First-principles data

Compound  Space group  Functional  Result
Y3AgSnSe7  P63  DFT-r2SCAN  silver 4d occupation number per atom 9.8; Ag 4d-band center vs. VBM (occupied states) -3.68 eV; yttrium 4d occupation number per atom 1.7; tin 5s occupation number per atom 1.3; Sn 5s-band center vs. VBM (occupied states) -8.01 eV; tin 5p occupation number per atom 2.0
tellurobismuthite (dibismuth tritelluride)  -  r2SCAN+rVV10  bismuth 6s occupation number per atom 2.0; Bi 6s-band center vs. VBM (occupied states) -10.87 eV; bismuth 6p occupation number per atom 2.6; tellurium 5s occupation number per atom 1.9; Te 5s-band center vs. VBM (occupied states) -10.76 eV; tellurium 5p occupation number per atom 4.3
FeAs2O6  C2/m, monoclinic  r2SCAN+U  iron 3d occupation number per atom 6.1; Fe 3d-band center vs. VBM (occupied states) -3.34 eV; arsenic 4s occupation number per atom 0.7; As 4s-band center vs. VBM (occupied states) -11.32 eV; arsenic 4p occupation number per atom 1.2; As 4p-band center vs. VBM (occupied states) -7.22 eV
LaNiB4  I4/mmm, tetragonal  DFT-r2SCAN  boron 2p occupation number per atom 2.5; occupied B 2p band centre relative to E_F -4.54 eV
CaAg2ZnF8  P-1, triclinic  DFT-r2SCAN  silver 4d occupation number per atom 9.3; Ag 4d-band center vs. VBM (occupied states) -2.33 eV; zinc 3d occupation number per atom 9.9; Zn 3d-band center vs. VBM (occupied states) -3.69 eV; fluorine 2p occupation number per atom 5.7; F 2p-band center vs. VBM (occupied states) -3.19 eV
rhombohedral chromic sulfide  R-3, rhombohedral  DFT-r2SCAN  chromium 3d occupation number per atom 4.7; Cr 3d-band center vs. VBM (occupied states) -2.27 eV; sulfur 3p occupation number per atom 4.7; S 3p-band center vs. VBM (occupied states) -3.07 eV
scandium(III) fluoride  P6/mmm, hexagonal  DFT-r2SCAN  scandium 3d occupation number per atom 1.0; Sc 3d-band center vs. VBM (occupied states) -2.01 eV; fluorine 2p occupation number per atom 5.6; F 2p-band center vs. VBM (occupied states) -1.26 eV
Pt4Sn  I4/m, tetragonal  DFT-r2SCAN  platinum 5d occupation number per atom 9.1; occupied Pt 5d band centre relative to E_F -3.27 eV; tin 5s occupation number per atom 1.3; occupied Sn 5s band centre relative to E_F -9.00 eV; tin 5p occupation number per atom 2.6; occupied Sn 5p band centre relative to E_F -5.05 eV
MgRh2O4  Pnma, orthorhombic  DFT-r2SCAN  rhodium 4d occupation number per atom 7.3; Rh 4d-band center vs. VBM (occupied states) -2.41 eV; oxygen 2p occupation number per atom 5.0; O 2p-band center vs. VBM (occupied states) -4.69 eV
Ni2BiTe  P-6m2  DFT-r2SCAN  tellurium 5s occupation number per atom 1.8; occupied Te 5s band centre relative to E_F -12.32 eV; tellurium 5p occupation number per atom 4.3; occupied Te 5p band centre relative to E_F -4.39 eV
WNi3Pt4  I4/mmm, tetragonal  DFT-r2SCAN  tungsten 5d occupation number per atom 4.8; occupied W 5d band centre relative to E_F -4.11 eV; nickel 3d occupation number per atom 8.8; occupied Ni 3d band centre relative to E_F -1.83 eV; platinum 5d occupation number per atom 8.9; occupied Pt 5d band centre relative to E_F -4.20 eV
Sc4RhIn3  P4/mmm  DFT-r2SCAN  indium 5p occupation number per atom 2.5; occupied In 5p band centre relative to E_F -2.58 eV
K2Cu3CdF12  R-3m  DFT-r2SCAN  fluorine 2p occupation number per atom 5.7; occupied F 2p band centre relative to E_F -3.86 eV
ZrRuPdGa  I-4m2, tetragonal  DFT-r2SCAN  zirconium 4d occupation number per atom 2.9; occupied Zr 4d band centre relative to E_F -2.95 eV; ruthenium 4d occupation number per atom 7.5; occupied Ru 4d band centre relative to E_F -2.15 eV; palladium 4d occupation number per atom 9.1; occupied Pd 4d band centre relative to E_F -4.06 eV
Ag4TeO5  C2/c, monoclinic  DFT-r2SCAN  oxygen 2p occupation number per atom 5.0; O 2p-band center vs. VBM (occupied states) -3.63 eV
Cs4CaPb3F12  Im-3m, cubic  DFT-r2SCAN  fluorine 2p occupation number per atom 5.7; F 2p-band center vs. VBM (occupied states) -3.51 eV
PbBiInCl6  P-31c, trigonal  r2SCAN+rVV10  indium 5s occupation number per atom 1.9; In 5s-band center vs. VBM (occupied states) -2.08 eV; indium 5p occupation number per atom 0.7; chlorine 3p occupation number per atom 5.4; Cl 3p-band center vs. VBM (occupied states) -2.98 eV
ZrTaGa  Ima2, orthorhombic  DFT-r2SCAN  zirconium 4d occupation number per atom 3.1; occupied Zr 4d band centre relative to E_F -1.58 eV; tantalum 5d occupation number per atom 3.9; occupied Ta 5d band centre relative to E_F -1.53 eV; gallium 4s occupation number per atom 1.0; occupied Ga 4s band centre relative to E_F -6.84 eV
Y6VBi2  P-62m, hexagonal  r2SCAN+rVV10  yttrium 4d occupation number per atom 2.1; occupied Y 4d band centre relative to E_F -1.44 eV; vanadium 3d occupation number per atom 3.8; occupied V 3d band centre relative to E_F -1.12 eV; bismuth 6s occupation number per atom 1.6; occupied Bi 6s band centre relative to E_F -11.35 eV
YPt6Ge  P4/mmm, tetragonal  DFT-r2SCAN  germanium 4p occupation number per atom 2.5; occupied Ge 4p band centre relative to E_F -5.41 eV
NaAgFeCl5  C2/c, monoclinic  r2SCAN+U+rVV10  silver 4d occupation number per atom 9.9; Ag 4d-band center vs. VBM (occupied states) -1.53 eV; iron 3d occupation number per atom 5.8; Fe 3d-band center vs. VBM (occupied states) -6.08 eV; chlorine 3p occupation number per atom 5.6; Cl 3p-band center vs. VBM (occupied states) -2.27 eV
HfTi4In5  P4/mmm  DFT-r2SCAN  hafnium 5d occupation number per atom 3.1; occupied Hf 5d band centre relative to E_F -1.85 eV; titanium 3d occupation number per atom 2.9; occupied Ti 3d band centre relative to E_F -1.39 eV; indium 5s occupation number per atom 1.1; occupied In 5s band centre relative to E_F -6.37 eV
C14H12ClCuN2O4  C2/c, monoclinic  r2SCAN+rVV10  nitrogen 2p occupation number per atom 3.2; N 2p-band center vs. VBM (occupied states) -5.78 eV; hydrogen 1s occupation number per atom 0.6; H 1s-band center vs. VBM (occupied states) -6.84 eV; copper 3d occupation number per atom 9.7; Cu 3d-band center vs. VBM (occupied states) -0.91 eV
LuPb3  Pm-3m, cubic  DFT-r2SCAN  lead 6p occupation number per atom 2.4; occupied Pb 6p band centre relative to E_F -2.94 eV